Simulation summary

Formula  Space group  Functional  Density of electronic states at εF [per eV per atom]
NbFePt3  C2/c  r2SCAN  0.57
Sc4AsPS2  P2/m  r2SCAN  0.38
Sc4Ni2Ir  R-3m  r2SCAN  0.42
Ga3Se4  P-43m  r2SCAN+rVV10  0.36
ScPd6Cu  Fm-3m  r2SCAN  0.81
Co4Ni2Rh3  C2/m  r2SCAN  0.96
BiSb2Se4  Cmcm  r2SCAN+rVV10  0.45
Ho5Pt4  Pnma  r2SCAN  0.64